Simulation summary

When the neutral S(Te) defect in PtSTe [No. 164] (24 atoms per supercell, pure elements as reference) is calculated with MACE-MPA-0 (machine-learned potential) (remark: doubtful: it includes the strain energy of another functional's geometry), the formation energy is -0.2 eV.
We ran PBEsol on the neutral Vac(Ga) defect in GaAl3N4 [No. 111] (-3% biaxial (001) strain, 32-atom supercell, elemental reference states) and found that its formation energy is 7.6 eV.
When the neutral As(Al) defect (next to 4 As) in Al4PAs3 [No. 25] (32 atoms per supercell, pure elements as reference) is calculated with r2SCAN (remark: doubtful: it includes the strain energy of another functional's geometry), the formation energy is 2.6 eV.
When the neutral Vac(Si) defect (site 1 of 2) in NiSi3P4 [No. 121] (32 atoms per supercell, pure elements as reference) is calculated with MACE-MPA-0 (machine-learned potential), the formation energy is 0.6 eV.
We ran AM05 on the neutral B(i) defect in HfTiMo2Si4 [No. 12] (32 atoms per supercell, pure elements as reference) (remark: doubtful: it includes the strain energy of another functional's geometry) and found that its formation energy is 0.3 eV.
When the neutral W(Nb) defect in a sheet of NbWS4 (36 atoms per supercell, pure elements as reference) is calculated with r2SCAN (remark: doubtful: it includes the strain energy of another functional's geometry), the formation energy is 0.8 eV.
We ran r2SCAN on the neutral Li(i) defect in Ga6N5P [No. 156] (36 atoms per supercell, pure elements as reference) and found that its formation energy is 1.3 eV.
We ran PET-OMat-S+D3(BJ) (machine-learned potential) on the neutral Si(Ti) defect in TiSiO4 (titanium orthosilicate) [No. 65] (-2% biaxial strain in the (001) plane of the ordered structure, 24-atom supercell, referenced to the pure elements) and found that its formation energy is 1.2 eV.
When the neutral H(i) defect in ScGaN2 [No. 8] (+1% biaxial (11-20) strain, 32-atom supercell, elemental reference states) is calculated with PBE, the formation energy is 1.3 eV.
When the neutral Lu(i) defect in LuScSi2O7 [No. 5] (33 atoms per supercell, pure elements as reference) is calculated with AM05 (remark: doubtful: it includes the strain energy of another functional's geometry), the formation energy is 3.7 eV.
When a neutral O interstitial in SiGe5N8 [I-4] (28-atom cell, from the pure elements) is calculated with MS2 (remark: doubtful: it includes the strain energy of another functional's geometry), the formation energy is 1.2 eV.
We ran PBE on the neutral Vac(Pd) defect in LaPdGa3 [No. 119] (25 atoms per supercell, pure elements as reference) (remark: doubtful: it includes the strain energy of another functional's geometry) and found that its formation energy is 1.4 eV.
We ran PBEsol on the neutral Vac(Ti) defect (site 1 of 2) in BaSr2Ti3O9 [No. 164] (30 atoms per supercell, pure elements as reference) and found that its formation energy is 15.3 eV.
We ran PBEsol on the neutral Vac(B) defect in AlBNSb [No. 160] (28 atoms per supercell, pure elements as reference) and found that its formation energy is -1.1 eV.
We ran PET-OMat-S (machine-learned potential) on a neutral Ir-on-Mn antisite in Mn3Ir [P63/mmc] (24-atom cell, Ir-rich) and found that its formation energy is -0.1 eV.
When the neutral Vac(Si) defect in NbSi2 (niobium disilicide) [No. 153] (27-atom cell, Si-rich growth conditions) is calculated with PBEsol (remark: doubtful: it includes the strain energy of another functional's geometry), the formation energy is 3.0 eV.
We ran SevenNet-l3i5 (machine-learned potential) on the neutral As(Zn) defect (site 1 of 2) in CrZn3As2Cl2 [No. 35] (32 atoms per supercell, pure elements as reference) (remark: doubtful: it relaxed to a cell whose proportions differ from the given one's by over 8%) and found that its formation energy is 0.6 eV.
We ran revPBE on the neutral S(i) defect in CdHgS2 [No. 156] (36 atoms per supercell, pure elements as reference) (remark: doubtful: it includes the strain energy of another functional's geometry) and found that its formation energy is 2.0 eV.
When the neutral Vac(Cu) defect in fcc copper (27 atoms per supercell, pure elements as reference) is calculated with PBE+D3(BJ) (remark: doubtful: it includes the strain energy of another functional's geometry), the formation energy is 1.3 eV. As measured, Cu (fcc, Fm-3m) has a vacancy formation energy of 1.28 eV.
When the neutral Vac(Ag) defect in NaAgSe [No. 129] (24 atoms per supercell, pure elements as reference) is calculated with r2SCAN, the formation energy is 0.8 eV.
When the neutral As(Sb) defect in InGaAsSb [No. 25] (32 atoms per supercell, pure elements as reference) is calculated with PBEsol, the formation energy is -0.3 eV.
When the neutral Vac(Zn) defect in hexagonal zinc monoselenide (36-atom supercell at +2% equibiaxial strain parallel to (0001), Se-rich growth conditions) is calculated with LDA, the formation energy is 2.3 eV.
When the neutral Vac(Se) defect in Sn2S3Se [No. 156] (24 atoms per supercell, pure elements as reference) is calculated with r2SCAN (remark: doubtful: it includes the strain energy of another functional's geometry), the formation energy is 1.6 eV.
We ran LDA on the neutral Vac(Sb) defect in zinc-blende indium monoantimonide (32-atom cell, Sb-rich growth conditions) and found that its formation energy is 2.6 eV.